Calculated properties

crystal; space group; functional; result
LaCuGe₃; Cmmm; r2SCAN; "mean Bader charge (La) 1.47 e; mean Bader charge (Cu) -0.23 e; mean Bader charge (Ge) -0.41 e"
Sr₃Ir₄Zn₂; C2/m; r2SCAN; "mean Bader charge (Sr) 1.35 e; mean Bader charge (Ir) -1.08 e; mean Bader charge (Zn) 0.14 e"
Cu₃MgV₄O₁₄; P1; r2SCAN+U; "mean Bader charge (Cu) 1.32 e; mean Bader charge (Mg) 1.77 e; mean Bader charge (V) 2.31 e; mean Bader charge (O) -1.07 e"
Mg₅Rh₄Bi; P4/mmm; r2SCAN; "mean Bader charge (Mg) 1.57 e; mean Bader charge (Rh) -1.77 e; mean Bader charge (Bi) -0.74 e"
CaYMg; P4/nmm; r2SCAN; "mean Bader charge (Ca) 0.93 e; mean Bader charge (Mg) -1.47 e"
Ca₂CoPtO₆; P-1; r2SCAN+U; "mean Bader charge (Ca) 1.61 e; mean Bader charge (Co) 1.76 e; mean Bader charge (Pt) 1.77 e; mean Bader charge (O) -1.13 e"
CsRb3Tl2Br6; C2/m; r2SCAN+rVV10; "mean Bader charge (Cs) 0.82 e; mean Bader charge (Rb) 0.84 e; mean Bader charge (Tl) 0.68 e; mean Bader charge (Br) -0.78 e"
alpha-DyAl₃; -; r2SCAN; "mean Bader charge (Dy) 1.14 e; mean Bader charge (Al) -0.38 e"